Simulation summary

Within DFT (r2SCAN), TiMo2Sn (P42/mmc) is found to have an E_form of -0.15 eV per atom.

Within r2SCAN linear response, mean field, CaFe2S4 (C2/c) (transition: Néel) is found to have a T_N^MFA (linear response) of 1701 K.

VNiBe (Pnma) was studied in DFT (r2SCAN), where its magnetic moment per atom equals 0.00 μ_B/atom.

HfCoAs (Pnma) was studied in DFT (r2SCAN), where its volume per atom equals 14.6 A^3/atom.